Formula & Case & Theory & Remark & Result \\
\hline
gas-phase reaction SiF3(OtBu) → SiF2(OtBu) + F & - & r2SCAN-D4//PBE0-D3(BJ) & - & bond dissociation enthalpy at 298 K 667.4 kJ/mol \\
a-InGaZnO4 at a low density of 5.53 g/cm³ & O atom (bonded to 2 In, 1 Ga and 1 Zn at 1.92 to 2.29 Å), pristine structure from quench run 2 & HSE06 on r2SCAN geometries & such values missed their lab check; a learned potential made the glass & quadrupole coupling C_Q of ¹⁷O -2.10 MHz \\
amorphous Si3N4, surface groups: 4.3 NH2/nm² + 4.3 NH/nm² & reaction N-H* + HfCp(NMe2)3 → N-Hf(C5H5)(NMe2)2* + HNMe2 (HfCp(NMe2)3 = (cyclopentadienyl)tris(dimethylamido)hafnium) at a full inhibitor layer of butanal (bound by butanal → C4H8O*; 0.9 per nm²), 1.16 nm² surface unit cell, gas-phase pressure of 10 Pa & transition-state theory on optB88-vdW//r2SCAN+rVV10 & not checked against measurements; its edge-sharing tetrahedra may be unusually reactive; one patch of a glass that a learned potential made; the slab has a lower form; with estimated vibrations & log10 of the net rate per site in s⁻¹, ignoring competing reactions (150 °C) 2.3; log10 of the net rate per site in s⁻¹, ignoring competing reactions (250 °C) 1.4; log10 of the net rate per site in s⁻¹, ignoring competing reactions (350 °C) 0.5 \\
bare W(100) surface & one impact of a neutral 15 eV He atom, incident along the normal, on a line that passes 0.53 Å from W at the top and 1.73 Å from W 1.5 Å below the top, slab at 0 K, at the moment of the greatest force on the projectile & DFT-r2SCAN & not checked against measurements; one trajectory, not a mean & potential energy (relative to the slab at rest and the projectile far away) 12.10 eV \\
amorphous Ga-Zn mixed oxide with a molar Ga-to-Zn ratio of 1:5 & Zn atom (bonded to 4 O; 2.37 Å from the defect) at an O vacancy (charge 0; the missing O was bonded to 4 Zn; nearest metals Zn at 1.5 Å, Zn at 1.6 Å, Zn at 2.3 Å, Zn at 2.4 Å and Zn at 3.6 Å) & LAK on r2SCAN geometries & such values missed their lab check; a learned potential made the glass & quadrupole coupling C_Q of ⁶⁷Zn 19.3 MHz \\
heavily doped Ge (Fd-3m) with Al substituting for 1.56% of the host atoms (6.8×10²⁰ cm⁻³) & periodically repeated neutral dopants, lattice constants fixed at the undoped r2SCAN values, no SOC, L-point conduction band edge & DFT-r2SCAN & not checked against measurements & shift of the valence band edge on doping (aligned at the host's cores) 0.070 eV; spectral weight kept by the valence band edge 98 %; share of the valence band edge on Al 1.2 %; shift of the conduction band edge on doping (aligned at the host's cores) 0.062 eV; spectral weight kept by the conduction band edge 96 %; share of the conduction band edge on Al 0.5 % \\
gas-phase dissociative ionization e⁻ + SiMe2(NHtBu) → SiMe2 + NHtBu⁺ (rearranged) + 2 e⁻ & - & PBE0-D3(BJ)//ωB97X-D3(BJ) & not checked against measurements & thermochemical threshold energy at 0 K 8.20 eV \\
isolated neutral Mg–Ba diatomic system & lowest state found, E_int/Vnn, with Vnn the nuclear repulsion energy & scalar-relativistic r2SCAN & not checked against measurements & screening function (1.8 Å apart) 0.00178; screening function (2 Å apart) 0.00108; screening function (2.2 Å apart) 0.000658; screening function (2.4 Å apart) 0.000395; screening function (2.6 Å apart) 0.000236; screening function (2.8 Å apart) 0.000150 \\